We ran HSE06+SOC on hole-type charge carriers in Nb3S5 (space group P1, triclinic) and found that its Seebeck coefficient (1e+18 cm⁻³ doping, 600 K) is 50 μV/K, its Seebeck coefficient (1e+19 cm⁻³ doping, 600 K) is 52 μV/K, its Seebeck coefficient (1e+20 cm⁻³ doping, 600 K) is 62 μV/K and its Seebeck coefficient (1e+21 cm⁻³ doping, 600 K) is 34 μV/K. When free carriers (electrons) in ordered Hf0.5Zr0.5O2 (space group P-4m2, tetragonal) is calculated with HSE06+SOC, the Seebeck coefficient (1e+18 cm⁻³ doping, 600 K) is -622 μV/K, the Seebeck coefficient (1e+19 cm⁻³ doping, 600 K) is -426 μV/K, the Seebeck coefficient (1e+20 cm⁻³ doping, 600 K) is -244 μV/K and the Seebeck coefficient (1e+21 cm⁻³ doping, 600 K) is -135 μV/K. When hole-type charge carriers in Bi3AsS6 (space group P21/m, monoclinic) is calculated with HSE06+SOC, the Seebeck coefficient (1e+18 cm⁻³ doping, 600 K) is 682 μV/K, the Seebeck coefficient (1e+19 cm⁻³ doping, 600 K) is 486 μV/K, the Seebeck coefficient (1e+20 cm⁻³ doping, 600 K) is 288 μV/K and the Seebeck coefficient (1e+21 cm⁻³ doping, 600 K) is 98 μV/K. We ran HSE06+SOC on holes in HgVO3 (space group P-1) and found that its Seebeck coefficient (1e+18 cm⁻³ doping, 600 K) is 657 μV/K, its Seebeck coefficient (1e+19 cm⁻³ doping, 600 K) is 458 μV/K, its Seebeck coefficient (1e+20 cm⁻³ doping, 600 K) is 261 μV/K and its Seebeck coefficient (1e+21 cm⁻³ doping, 600 K) is 78 μV/K. We ran HSE06+SOC on free carriers (electrons) in wurtzite cadmium telluride and found that its Seebeck coefficient (1e+18 cm⁻³ doping, 600 K) is -294 μV/K and its Seebeck coefficient (1e+19 cm⁻³ doping, 600 K) is -125 μV/K. We ran r2SCAN+SOC on free carriers (electrons) in Sr6N2Te3 (space group I4/mmm, tetragonal) (remark: The undoped crystal's own electrons and holes change the coefficient by 10 μV/K or more up to 10¹⁸ per cm³ at 900 K, and the second set's often at heavier doping and lower temperature too. Those values hang on the gap, and on giving electrons and holes the same relaxation time. r2SCAN usually makes a gap too narrow. HSE06 gives these bands a gap of 1.59 eV) and found that its Seebeck coefficient (1e+18 cm⁻³ doping, 600 K) is -597 μV/K, its Seebeck coefficient (1e+19 cm⁻³ doping, 600 K) is -400 μV/K, its Seebeck coefficient (1e+20 cm⁻³ doping, 600 K) is -208 μV/K and its Seebeck coefficient (1e+21 cm⁻³ doping, 600 K) is -50 μV/K. When hole-type charge carriers in PbCuSm (space group P63mc, hexagonal) is calculated with r2SCAN+SOC (remark: The undoped crystal's own electrons and holes change the coefficient by 10 μV/K or more up to 10²⁰ per cm³ at 300 K, up to 10²⁰ at 600 K and up to 10²¹ at 900 K, and the second set's often at heavier doping and lower temperature too. Those values, of which some even have their sign reversed, hang on the overlap, and on giving electrons and holes the same relaxation time. r2SCAN can close a real gap. In the DFT code and without spin-orbit coupling, HSE06 gives these bands no gap), the Seebeck coefficient (1e+18 cm⁻³ doping, 600 K) is -31 μV/K, the Seebeck coefficient (1e+19 cm⁻³ doping, 600 K) is -31 μV/K, the Seebeck coefficient (1e+20 cm⁻³ doping, 600 K) is -28 μV/K and the Seebeck coefficient (1e+21 cm⁻³ doping, 600 K) is 16 μV/K. We ran HSE06+SOC on electrons in Tl6TeO12 (space group R-3) and found that its Seebeck coefficient (1e+18 cm⁻³ doping, 600 K) is -336 μV/K, its Seebeck coefficient (1e+19 cm⁻³ doping, 600 K) is -156 μV/K and its Seebeck coefficient (1e+20 cm⁻³ doping, 600 K) is -46 μV/K. We ran r2SCAN+SOC on free carriers (electrons) in ZnPSeS2 (space group C2/m, monoclinic) and found that its Seebeck coefficient (1e+18 cm⁻³ doping, 600 K) is -473 μV/K, its Seebeck coefficient (1e+19 cm⁻³ doping, 600 K) is -285 μV/K, its Seebeck coefficient (1e+20 cm⁻³ doping, 600 K) is -161 μV/K and its Seebeck coefficient (1e+21 cm⁻³ doping, 600 K) is -100 μV/K. We ran r2SCAN+SOC on hole-type charge carriers in Bi2TmO4Br (space group P4/mmm, tetragonal) and found that its Seebeck coefficient (1e+18 cm⁻³ doping, 600 K) is 688 μV/K, its Seebeck coefficient (1e+19 cm⁻³ doping, 600 K) is 490 μV/K, its Seebeck coefficient (1e+20 cm⁻³ doping, 600 K) is 297 μV/K and its Seebeck coefficient (1e+21 cm⁻³ doping, 600 K) is 133 μV/K. We ran HSE06+SOC on hole-type charge carriers in cubic aluminum fluoride and found that its Seebeck coefficient (1e+18 cm⁻³ doping, 600 K) is 858 μV/K, its Seebeck coefficient (1e+19 cm⁻³ doping, 600 K) is 660 μV/K, its Seebeck coefficient (1e+20 cm⁻³ doping, 600 K) is 461 μV/K and its Seebeck coefficient (1e+21 cm⁻³ doping, 600 K) is 263 μV/K. When free carriers (electrons) in β-tridymite silica is calculated with HSE06+SOC, the Seebeck coefficient (1e+18 cm⁻³ doping, 600 K) is -521 μV/K, the Seebeck coefficient (1e+19 cm⁻³ doping, 600 K) is -325 μV/K and the Seebeck coefficient (1e+20 cm⁻³ doping, 600 K) is -143 μV/K. When free carriers (electrons) in ordered Cd0.8Zn0.2Te (space group R3m, rhombohedral) is calculated with r2SCAN+SOC, the Seebeck coefficient (1e+18 cm⁻³ doping, 600 K) is -295 μV/K, the Seebeck coefficient (1e+19 cm⁻³ doping, 600 K) is -128 μV/K and the Seebeck coefficient (1e+20 cm⁻³ doping, 600 K) is -39 μV/K. We ran r2SCAN+SOC on free carriers (electrons) in PdSrBaO3 (space group C2/m, monoclinic) (remark: The undoped crystal's own electrons and holes change the coefficient by 10 μV/K or more up to 10¹⁹ per cm³ at 600 K and up to 10¹⁹ at 900 K, and the second set's often at heavier doping and lower temperature too. Those values hang on the gap, and on giving electrons and holes the same relaxation time. r2SCAN usually makes a gap too narrow. HSE06 gives these bands a gap of 2.01 eV) and found that its Seebeck coefficient (1e+18 cm⁻³ doping, 600 K) is -446 μV/K, its Seebeck coefficient (1e+19 cm⁻³ doping, 600 K) is -459 μV/K, its Seebeck coefficient (1e+20 cm⁻³ doping, 600 K) is -272 μV/K and its Seebeck coefficient (1e+21 cm⁻³ doping, 600 K) is -86 μV/K. We ran HSE06+SOC on free carriers (electrons) in ZrInCuS3 (space group Cmcm, orthorhombic) and found that its Seebeck coefficient (1e+18 cm⁻³ doping, 600 K) is -679 μV/K, its Seebeck coefficient (1e+19 cm⁻³ doping, 600 K) is -481 μV/K, its Seebeck coefficient (1e+20 cm⁻³ doping, 600 K) is -285 μV/K and its Seebeck coefficient (1e+21 cm⁻³ doping, 600 K) is -102 μV/K. When free carriers (electrons) in PaRb2F7 (space group C2/c, monoclinic) is calculated with r2SCAN+SOC (remark: The electrons are so heavy that they may hop rather than move in bands, which the calculation assumes), the Seebeck coefficient (1e+18 cm⁻³ doping, 600 K) is -876 μV/K, the Seebeck coefficient (1e+19 cm⁻³ doping, 600 K) is -678 μV/K, the Seebeck coefficient (1e+20 cm⁻³ doping, 600 K) is -479 μV/K and the Seebeck coefficient (1e+21 cm⁻³ doping, 600 K) is -281 μV/K.